cubic Hf$_{4}$C$_{3}$N [Pm$\bar{3}$m] was studied in PET-OMAD-S (machine-learned potential), where its formation energy per atom equals -1.31 eV per atom.

Within DFT-PBEsol, trigonal SnPb$_{2}$STe$_{2}$ [P$\bar{3}$m1] is found to have a formation energy per atom of -0.39 eV per atom.

Within DFT-PBEsol, Pt3Cu [P-6m2] is found to have a formation energy per atom of -0.04 eV per atom.

tetragonal RuMoCu$_{2}$ [P4/mmm] was studied in DFT-r2SCAN, where its formation energy per atom equals 0.29 eV per atom.